{"compound": "F-covered monoclinic HfO2(-111), 18.3 F atoms/nm²", "system": "reaction Hf(CO)2* + 4 F* → Hf vacancy + HfF4(CO)2(g) at a top Hf atom (originally bonded to 6 F; already out on the surface, 6.3 Å from its lattice site), reconstructed surface, 1.31 nm² cell", "method": "ωB97M-V//r²SCAN+rVV10", "remark": "not checked against measurements; the surface has many rebuilt forms, and lower ones may exist; the surface is metastable, as it has a lower form", "etch product desorption energy [eV]": 2.92}